## K₂CdGeO₄ (space group No. 82), (100) face, thickness t = 11.8 Å
LDA results
electron affinity χ: 3.9 eV

## InAl₂As₃ (space group No. 9), (010) face, thickness t = 18.5 Å
r²SCAN results
electron affinity χ: 4.0 eV